SevenNet-l3i5 (machine-learned potential) predicts that Mg8S3O2SeTe2 in Pmm2, #25 (remark: doubtful: it relaxed to a cell whose proportions differ from the given one's by over 8%) has a wavenumber of the lowest-lying optical phonon at the Brillouin zone centre (negative if imaginary) of -28.19 cm-1. GGA-PBEsol predicts that Cr3Co4 in I4/mmm, #139 (remark: doubtful: it relaxed to a cell whose proportions differ from the given one's by over 8%) has a formation energy per atom of 0.16 eV atom⁻¹. PET-OMat-S (machine-learned potential) gives Mo3Mg in Pm-3n, #223 a volume of 15.9 Å³/atom. SevenNet-0 (machine-learned potential) gives Cd3HgS4 in Pm-3m, #221 a volume of 21.1 Å³/atom. LDA predicts that NiZnAs in F-43m has an average DOS within approximately ±0.2 eV of the Fermi level of 0.391 states/eV per atom and an average Fermi velocity of 7.338 10⁵ m/s. MACE-MPA-0 (machine-learned potential) predicts that Li2TaO3 in Immm, #71 has a bulk modulus B of 155 GPa. SevenNet-l3i5 (machine-learned potential) gives YNiIn in P-62m, #189 (under biaxial strain of +1% in the (10-10) plane) a volume of 20.6 Å³/atom. r²SCAN gives Rh4Cu2In2BC in I4/mmm, #139 (strained +2.25% in shear between [110] and [001]) an avg. NN distance rNN of 2.173 Å, a d_min(Cu–first shell) of 1.976 Å and a longest Cu bond length in the first coordination shell of 2.041 Å. BEEF-vdW predicts that Pd8Sn2Bi in C2/m, #12 (-1.6% axial strain in the [100] direction) has an average DOS within approximately ±0.4 eV of the Fermi level of 0.451 states/eV per atom. r²SCAN gives Zr8OsRu in P-1, #2 (uniaxial ε_[001] = +1.6%, ε⊥ = 0) an average DOS within approximately ±0.2 eV of the Fermi level of 1.089 states/eV per atom, an energy difference ΔE with respect to the unstrained lattice of 3.656 meV atom⁻¹ and a uniaxial normal stress (compression negative) of 3.155 GPa. TPSS predicts that Ti2Fe2Co2AlGa in P-4m2, #115 (remark: doubtful: it includes the strain energy of another functional's geometry) has a formation energy per atom of -0.57 eV atom⁻¹. GGA-PBEsol gives L12 Ni3Sn in Pm-3m (+1% biaxial strain in the (001) plane) an average Fermi velocity of 1.502 10⁵ m/s, an energy difference ΔE with respect to the unstrained lattice of 1.872 meV atom⁻¹ and a mean biaxial stress (tension positive) of 2.493 GPa.